Crystal & Symmetry & Theory & Remark & Energy of mixing from InGaSb2 and InGaAs2 in the R3m structure [meV/atom] \\
\hline
AsGa3In3Sb5 & Cm & PBE0 & doubtful: it includes the strain energy of another functional's geometry & -7.930 \\